DFT results

rutile magnesium fluoride in P42/mnm, O-on-F substitution (OF) by DD-RSH-CAM → O–F nearest-neighbour bond length for charge +3 1.33 angstrom, O dopant offset from the lattice site at q = +3 1.73 angstrom